DFT (r2SCAN) predicts that the point defect Pt(Au) in AlAuY in Pnma, No. 62 (1 out of 8) has a cell parameter a of 7.189 angstrom, a unit cell dimension b of 4.436 angstrom, a unit-cell parameter c of 7.751 angstrom, an average distance from the impurity site to the 4 nearest atoms of 2.612 angstrom and a change in average atomic volume of -0.681 %.
hybrid DFT (HSE06) gives the (10-10) surface of Ca3AuSn3Ge2 in P-62m (19.6 Å film) a calculated band gap of 0.00 eV.